crystal  method  remark  result  measured
Pm-3n V3Ge(111) on R-3 CrGeTe3(0001)  r2SCAN+rVV10 with HSE06 band edges  this method failed a lab check: a barrier's change between two metals on one substrate  φ$_{Bn}$ 0.23 eV; φ$_{Bp}$ 0.32 eV  -
TaCr2 on Ga2AsSb(110)  r2SCAN with HSE06 band edges  this method failed its lab check  φ$_{Bn}$ 0.06 eV; φ$_{Bp}$ 0.35 eV  -
Re (10$\bar{1}$0)/1L-Bi$_{2}$Te$_{3}$  r2SCAN+rVV10 with HSE06 band edges  the sheet didn't stay whole; this method failed a lab check: a barrier's change between two contacts, against spectra  φ$_{Bn}$ -0.676 eV; φ$_{Bp}$ 1.114 eV  -
ZnO (0001) covered by Fe$_{2}$As  r2SCAN with HSE06 band edges  this method failed its lab check  φ$_{Bn}$ -0.44 eV  -
film of amorphous TiO$_{1.71}$N$_{0.19}$ on GaN  r2SCAN with hybrid band edges  a learned potential made the glass; this method failed a lab check: barrier for electrons  conduction band discontinuity (TiO1.71N0.19 minus GaN) 0.563 eV  -
α-W (100)/PbClF (001) contact  r2SCAN+rVV10 with HSE06 band edges  this method failed a lab check: a barrier's change between two metals on one substrate  φ$_{Bn}$ 1.22 eV  -
Co (10$\bar{1}$0)/1L-BiOBr  r2SCAN+rVV10 with HSE06 band edges  this method failed a lab check: a barrier's change between two contacts, against spectra  φ$_{Bn}$ -0.67 eV  -
Mg (0001)/α-silicon nitride-type Si$_{3}$N$_{4}$ (10$\bar{1}$0) interface  r2SCAN+rVV10 with HSE06 band edges  -  φ$_{Bn}$ 3.01 eV  -
film of amorphous Ba$_{0.9}$Hf$_{0.1}$O$_{1.1}$ on InAlAs$_{2}$  r2SCAN with hybrid band edges  a learned potential made the glass; this method failed its lab check  conduction band discontinuity (Ba$_{0.9}$Hf$_{0.1}$O$_{1.1}$ minus InAlAs$_{2}$) 1.152 eV  -
film of amorphous Tm$_{2}$O$_{3}$ on Si  r2SCAN with hybrid band edges  a learned potential made the glass; this method failed its lab check; 4f levels left out  conduction band discontinuity (Tm$_{2}$O$_{3}$ minus Si) 1.733 eV  -
InGaP$_{2}$ (001) covered by AuSn  r2SCAN with HSE06 band edges  this method failed its lab check  φ$_{Bn}$ 0.89 eV; φ$_{Bp}$ 0.84 eV  -
amorphous Ti0.8Mg0.2O1.8 on 4H-SiC  r2SCAN with hybrid band edges  a learned potential made the glass; this method failed a lab check: barrier for electrons  conduction band discontinuity (Ti$_{0.8}$Mg$_{0.2}$O$_{1.8}$ minus 4H-SiC) -0.276 eV  -
film of amorphous TiO$_{1.45}$N$_{0.36}$ on 1L-WS$_{2}$  r2SCAN with hybrid band edges  a learned potential made the glass; this method failed its lab check  conduction band discontinuity (TiO1.45N0.36 minus WS2) 0.018 eV  -
NbAs (001)/AgSbF$_{6}$ (100) contact  r2SCAN+rVV10 with HSE06 band edges  this method failed a lab check: a barrier's change between two metals on one substrate  φ$_{Bn}$ 0.16 eV  -
monolayer PbI2 on Pd(110)  r2SCAN+rVV10 with HSE06 band edges  the sheet didn't stay whole; this method failed a lab check: a barrier's change between two contacts, against spectra  φ$_{Bn}$ 0.538 eV  -
Al(001) on LiAlO2(100) (γ-LiAlO2 structure)  r2SCAN+rVV10 with HSE06 band edges  -  φ$_{Bn}$ 2.22 eV  -
PtGe$_{2}$ (010)/SnS (100) contact  r2SCAN+rVV10 with HSE06 band edges  this method failed a lab check: a barrier's change between two metals on one substrate  φ$_{Bn}$ 0.38 eV  -
Au (111)/AlPO$_{4}$ (10$\bar{1}$2) interface  r2SCAN+rVV10 with HSE06 band edges  -  φ$_{Bn}$ 3.60 eV  -
β-Ga$_{2}$O$_{3}$ (100) covered by W$_{2}$B  r2SCAN with HSE06 band edges  this method failed its lab check  φ$_{Bn}$ 0.58 eV  -
PtIn$_{2}$ (110)/ZnAs (010) contact  r2SCAN+rVV10 with HSE06 band edges  this method failed a lab check: a barrier's change between two metals on one substrate  φ$_{Bn}$ 0.70 eV; φ$_{Bp}$ 0.21 eV  -
P6/mmm NbAu2(11-20) on Fm-3m PbS(100)  r2SCAN+rVV10 with HSE06 band edges  this method failed a lab check: a barrier's change between two metals on one substrate  φ$_{Bn}$ 0.05 eV  -
Ru (0001)/1L-BiOBr  r2SCAN+rVV10 with HSE06 band edges  this method failed a lab check: a barrier's change between two contacts, against spectra  φ$_{Bn}$ -0.598 eV  -
Ag (001)/α-cristobalite-type SiO$_{2}$ (111) interface  r2SCAN+rVV10 with HSE06 band edges  -  φ$_{Bn}$ 2.04 eV  Ag on SiO2 (amorphous): Schottky barrier for electrons 4.2 eV (film, relative to Al barrier taken as 3.2 eV, MOS C-V flatband voltage)
SrSn$_{2}$As$_{2}$ (0001)/trigonal SiO$_{2}$ (10$\bar{1}$0) contact  r2SCAN+rVV10 with HSE06 band edges  this method failed a lab check: a barrier's change between two metals on one substrate  φ$_{Bn}$ 3.18 eV; φ$_{Bp}$ 4.68 eV  -
β-Ga$_{2}$O$_{3}$ (010) covered by WN  r2SCAN with HSE06 band edges  this method failed its lab check  φ$_{Bn}$ 0.48 eV  -
TmTl (100)/monoclinic Ga$_{2}$O$_{3}$ (100) contact  r2SCAN+rVV10 with HSE06 band edges  this method failed a lab check: a barrier's change between two metals on one substrate; 4f levels left out  φ$_{Bn}$ 0.02 eV  -
film of amorphous Ti$_{x}$Zr$_{1-x}$O$_{2}$ (x = 0.9) on 4H-SiC  r2SCAN with hybrid band edges  a learned potential made the glass; this method failed a lab check: barrier for electrons  conduction band discontinuity (Ti$_{0.9}$Zr$_{0.1}$O$_{2}$ minus 4H-SiC) -0.411 eV  -
Pt3Sn(111) on LiTaO3(11−20) (lithium niobate structure)  r2SCAN+rVV10 with HSE06 band edges  -  φ$_{Bn}$ 1.80 eV  -
Bi (0001)/PbSe (111) contact  r2SCAN+rVV10 with HSE06 band edges  this method failed a lab check: a barrier's change between two metals on one substrate  φ$_{Bn}$ -0.07 eV  -
Pm-3m AuZn(110) on R3c BiAlO3(11-20)  r2SCAN+rVV10 with HSE06 band edges  this method failed a lab check: a barrier's change between two metals on one substrate  φ$_{Bn}$ 0.82 eV  -
film of amorphous Ti$_{0.7}$La$_{0.3}$O$_{1.59}$N$_{0.18}$ on Si  r2SCAN with hybrid band edges  a learned potential made the glass; this method failed its lab check  conduction band discontinuity (Ti$_{0.7}$La$_{0.3}$O$_{1.59}$N$_{0.18}$ minus Si) 0.686 eV  -
PtIn2 on Cd2SeTe(001)  r2SCAN with HSE06 band edges  this method failed its lab check  φ$_{Bn}$ 0.18 eV; φ$_{Bp}$ 0.91 eV  -